At the HSE06 on r2SCAN geometries level, a Ga atom (bonded to 5 O; 3.87 Å from the defect) at interstitial H (charge +1; as a hydroxyl; nearest metals Zn at 2.4 Å, Ga at 2.6 Å, Ga at 2.6 Å, Zn at 2.8 Å and Zn at 2.8 Å) in amorphous oxide of Ga and Zn in the atomic ratio 5:1 (remark: such values missed their lab check; a learned potential made the glass) shows a quadrupole coupling C_Q of ⁷¹Ga of 22.0 MHz.

According to r²SCAN, molybdenum (Mo) (Im-3m) (relaxed [111] tensile loading at a fixed hydrostatic pressure of −2 GPa, stress and strain measured from equilibrium at that pressure) (remark: past the first instability in r2SCAN) has a transverse strain (perpendicular to the load and to [1-10], at 22.5% tensile strain) of -5.9 %, a transverse strain (perpendicular to the load and to [1-10], at 25% tensile strain) of -6.5 % and a transverse strain (perpendicular to the load and to [1-10], at 27.5% tensile strain) of -7.2 %.

At the rev-vdW-DF2 level, interstitial Se inside the layer in free-standing monolayer 1T-PtSe2 (remark: the same atoms are lower as another defect; such values missed their lab check) shows a transition level above valence band (0/-1) of 1.25 eV, a transition level below conduction band (0/-1) of 0.05 eV and a transition level relative to the vacuum level (0/-1) of -4.61 eV.

According to rev-vdW-DF2, RuO adsorbed on Ru(0001) with an I precoverage of 5.9 nm⁻² (supercell area of 1.02 nm²) has a net Bader charge on the adsorbate of -0.35 e, a work function change on adsorption of 0.14 eV and a highest harmonic wavenumber of the adsorbate of 609 cm-1.

According to HSE06, P on the O site (P_O) in IGZO (InGaZnO₄) (P2/m) (cations ordered, O site, first shell of 3 In + 1 Zn with mean distance 2.12 Å, m_tot = 0 μB at q = +7 and 1 μB at q = +6, metastable (not lowest-energy) state at q = +6) (remark: it has rearranged away from the named sites; one charge is never the lowest (negative U); an unsure charge correction) has a mass-weighted displacement ΔQ between the charge states (+7/+6) of 4.89 amu^½ Å and a largest displacement of an atom between the charge states (+7/+6) of 0.29 Å.

At the r²SCAN level, Zr-doped wurtzite Al₀.₇₅Sc₀.₂₅N with Zr on 6.25% of cation sites and charge-compensating vacancies on 2.08% of cation sites ((0001) film, 0% epitaxial strain, one Al₃₂Sc₁₂Zr₃N₄₈ SQS supercell) (remark: not checked against measurements) shows a longitudinal sound speed along c at open circuit of 8.77 km/s.

According to DD-r2SCAN, interstitial O in monoclinic HfO2 (P21/c) (in its lowest form at each charge) (remark: not checked against measurements) has a lowest principal value of the elastic dipole (positive if it expands the crystal) (charge -2, Fermi level at the valence band top) of 0.4 eV, a middle principal value of the elastic dipole (positive if it expands the crystal) (charge -2, Fermi level at the valence band top) of 1.2 eV and a highest principal value of the elastic dipole (positive if it expands the crystal) (charge -2, Fermi level at the valence band top) of 12.9 eV.

At the DD-PBE0 on HSE06 geometries level, Cu on the Hf site (Cu_Hf) in HZO (HfZrO₄) (Pc) (polar orthorhombic phase, Hf and Zr in alternate (001) planes, charge 0, spin 3/2, about C1 symmetry, nucleus: Zr with 7 O at 2.03 to 2.29 Å, 3.62 Å from the atom with the most spin) (remark: not checked against measurements; a lower, rearranged state exists; the sign means little, as η is near 1) shows a quadrupole coupling eQVzz/h of ⁹¹Zr of -20.5 MHz.

At the r2SCAN+rVV10 level, the reaction [C6H5N]H* + HfCl4 → [C6H5N]HfCl3* + HCl at a full inhibitor layer of aniline (bound by aniline → C6H6N* + ½ H2; 4.5 per nm²), less one molecule per cell, on bare TiN(100) (1.78 nm² cell) (remark: not checked against measurements; from a constrained structure, not a true saddle; the products lie above the transition state) shows a transition-state energy (relative to the separated reactants) of 0.43 eV.

According to GGA-PBEsol, the asymmetric 27.8° grain boundary (2 -8 7)/(-10 4 1) (Σ13) in fcc Ir (remark: not checked against measurements) has a grain boundary energy of 1.83 J/m².

At the r2SCAN-D4//ωB97X-D3(BJ) level, the gas-phase dissociative ionization e⁻ + SnMeF → SnMe + F⁺ + 2 e⁻ (remark: not checked against measurements) shows a thermochemical threshold energy at 0 K of 22.63 eV.

According to r2SCAN ΔSCF on r2SCAN+rVV10 geometries, an F atom (bonded to C; one of 6 alike) of intact adsorbed hexafluoroacetylacetone (enol) on bare Si(100), with buckled dimers (p(2×2)) (coverage 0.85 per nm²) (remark: its lab check passed, but had no case like this) has a core-level F 1s binding energy (from the vacuum level of the adsorbate-free surface, calibrated to one measured line) of 693.07 eV.